Ag(110) (Fm-3m)/ZnSe(110) (F-43m) stack
functional: r2SCAN+rVV10 with HSE06 band edges
remark: this method failed a lab check: a barrier's change between two metals on one substrate
Schottky barrier height for electrons: 1.03 eV
Schottky barrier height for holes: 1.31 eV
experiment: Ag on ZnSe: Schottky barrier for electrons 1.21 eV (300 K, n-type, highest reported value)

Pd(001) on MgWO4(010) (wolframite structure)
functional: r2SCAN+rVV10 with HSE06 band edges
Schottky barrier height for electrons: 1.37 eV

CrB on Si(110)
functional: r2SCAN with HSE06 band edges
remark: this method failed its lab check
Schottky barrier height for electrons: 0.56 eV
Schottky barrier height for holes: 0.56 eV

Zn/CdTe(001) interface
functional: r2SCAN with HSE06 band edges
remark: this method failed a lab check: a barrier's change between two contacts on one III–V crystal; this method failed a lab check: a barrier's change between two nitrides or other such compounds on Si or Ge
Schottky barrier height for electrons: 0.54 eV
Schottky barrier height for holes: 0.70 eV

Td-WTe2 contact to 1L-ZrSe3
functional: r2SCAN+rVV10 with HSE06 band edges
remark: this method failed a lab check: a barrier's change between two contacts, against spectra
Schottky barrier height for electrons: 0.371 eV
Schottky barrier height for holes: 0.853 eV

amorphous AlO0.33N0.78/4H-SiC stack
functional: r2SCAN with hybrid band edges
remark: a learned potential made the glass; this method failed a lab check: barrier for electrons
conduction band offset (CBO, AlO0.33N0.78 relative to 4H-SiC): 0.542 eV

V3Pt on Si(111)
functional: r2SCAN with HSE06 band edges
remark: this method failed its lab check
Schottky barrier height for electrons: 0.38 eV
Schottky barrier height for holes: 0.74 eV

TiNi3/diamond(111) interface
functional: r2SCAN with HSE06 band edges
remark: this method failed its lab check
Schottky barrier height for electrons: 4.40 eV
Schottky barrier height for holes: 0.89 eV

monolayer arsenene on Ni(100)
functional: r2SCAN+rVV10 with HSE06 band edges
remark: this method failed a lab check: a barrier's change between two contacts, against spectra
Schottky barrier height for electrons: 0.924 eV
Schottky barrier height for holes: 1.181 eV

TiGe2 on 6H-SiC(0001)
functional: r2SCAN with HSE06 band edges
remark: this method failed its lab check
Schottky barrier height for electrons: 0.80 eV
Schottky barrier height for holes: 2.11 eV

Ir2P on 6H-SiC(0001)
functional: r2SCAN with HSE06 band edges
remark: this method failed its lab check
Schottky barrier height for electrons: 1.69 eV
Schottky barrier height for holes: 1.22 eV

amorphous Ba0.7Si0.3O1.3/4H-SiC stack
functional: r2SCAN with hybrid band edges
remark: a learned potential made the glass; this method failed a lab check: barrier for electrons
conduction band offset (CBO, Ba0.7Si0.3O1.3 relative to 4H-SiC): 1.007 eV